- 4H-Ge [P63/mmc], Ga substituting for Ge (site 2 of 2), under -3% of biaxial strain in the (0001) plane, 12.5% Ga: PBE computed E_LUMO − E_HOMO 0.000 eV